Task: estimate the DFT (PBEsol) result for PtNiGeSi [#31].
Answer: bulk modulus K 170 GPa

Task: estimate the MACE-MPA-0 (machine-learned potential) result for TaMo2N3 [R32].
Answer: bulk modulus K 402 GPa

Q: What does r2SCAN+D3(BJ)-ATM give for Hg4TeSe3 [P-43m]?
A: The bulk modulus K is 49 GPa.

Q: What does DFT (PBEsol) give for CuIr<sub>3</sub> [#221]?
A: The bulk modulus K is 321 GPa.

Task: estimate the SevenNet-0 (machine-learned potential) result for Pb3Cd3SeS2Te3 [Cm].
Answer: bulk modulus K 44 GPa

Task: estimate the DFT (PBE) result for ordered Si<sub>0.5</sub>Sn<sub>0.375</sub>Ge<sub>0.125</sub> [#221].
Answer: bulk modulus K 70 GPa

Task: estimate the GFN1-xTB (tight binding) result for ordered Si<sub>2</sub>Ge<sub>0.5</sub>Sn<sub>0.5</sub>C [#156].
Answer: bulk modulus K 98 GPa

Task: estimate the DFT (PBEsol) result for Ag<sub>3</sub>In<sub>2</sub>BiO<sub>6</sub> [#12].
Answer: bulk modulus K 114 GPa

Task: estimate the PET-OMAD-S (machine-learned potential) result for Pd<sub>3</sub>BiSbSe<sub>2</sub> [#12].
Answer: bulk modulus K 73 GPa

Task: estimate the DFT (PBE) result for fcc In.
Answer: bulk modulus K 34 GPa
Experimentally, In (tetragonal, I4/mmm) has a bulk modulus of 41.6 GPa (single crystal, 298 K, Reuss value from single-crystal elastic constants).

Q: What does DFT (PBEsol) give for ZnNi<sub>3</sub>TiSiO<sub>8</sub> [#160]?
A: The bulk modulus K is 203 GPa.

Task: estimate the DFT (PBEsol) result for ordered CaSe<sub>0.5</sub>S<sub>0.5</sub> [#123].
Answer: bulk modulus K 57 GPa

Task: estimate the DFT (PBE) result for BaNaCuO<sub>2</sub> [#15].
Answer: bulk modulus K 45 GPa

Q: What does DFT (r2SCAN) give for fluorite-type CoSi<sub>2</sub>?
A: The bulk modulus K is 198 GPa.
As measured, CoSi2 (Fm-3m) has a bulk modulus of 158 GPa (298 K, 660 Å film on Si(100), from fitted C11 and C12, Brillouin scattering).

Task: estimate the PET-OMat-S (machine-learned potential) result for Li<sub>2</sub>FeNiO<sub>4</sub> [#119].
Answer: bulk modulus K 117 GPa

Q: What does PET-OMat-S (machine-learned potential) give for LaAc [#123]?
A: The bulk modulus K is 23 GPa.

Q: What does PET-OMAD-S (machine-learned potential) give for Sb<sub>2</sub>PS<sub>2</sub> [#12]?
A: The bulk modulus K is 36 GPa.

Q: What does DFT-LDA give for GeBi<sub>2</sub>Te<sub>4</sub> [#160]?
A: The bulk modulus K is 42 GPa.

Task: estimate the DFT-LDA result for cubic InP [#216].
Answer: bulk modulus K 71 GPa
In the lab, InP (F-43m) shows a bulk modulus of 71.1 GPa (zincblende, ultrasonic).

Task: estimate the DFT (PBE) result for HfTiN [Cmmm].
Answer: bulk modulus K 198 GPa

Task: estimate the DFT (PBE) result for Si4SnGe3 [Pm-3m].
Answer: bulk modulus K 77 GPa

Task: estimate the SevenNet-0 (machine-learned potential) result for Bi3SbSn4O14 [R-3m].
Answer: bulk modulus K 154 GPa

Q: What does PET-OMat-S (machine-learned potential) give for Cs<sub>8</sub>BaPbBr<sub>12</sub> [#148]?
A: The bulk modulus K is 9 GPa.

Task: estimate the PET-OMAD-S (machine-learned potential) result for ordered AuMg<sub>0.5</sub>Zn<sub>0.5</sub>Pt<sub>4</sub> [#8].
Answer: bulk modulus K 208 GPa